Computed values

crystal & space group & case & method & calculated band gap [eV] \\
\hline
tetragonal Mn$_{6}$ZnGeC$_{2}$ & P4/mmm & - & LDA & 0.0 \\
GaSe & - & sheet, on the lattice of GaTe & HSE06@PBE & 1.9 \\
orthorhombic cadmium zinc tin oxide CdZnSnO$_{4}$ & Pmc2$_{1}$ & 4 GPa & HSE06 & 2.3 \\
tetragonal yttrium aluminum nitride YAl$_{7}$N$_{8}$ & P4/mmm & 1.5 GPa & HSE06@PBE & 1.7 \\